DFT (r2SCAN) gives Lu5Ge3 (space group #193) a crystallographic density D_x of 9.97 g cm⁻³, a ΔE vs. competing phases of -65 meV/atom, an energy of cohesion of 5.03 eV atom⁻¹ and a Fermi-level density of states of 0.43 per eV per atom.